Calculated properties

At the r²SCAN level, BiVO₄ (space group #14) shows a compression modulus of 28 GPa. Experimentally, BiVO4 (C2/c) has a bulk modulus of 150 GPa.

According to r2SCAN+rVV10, ZnSnAs2 (space group R3m) has a compression modulus of 62 GPa.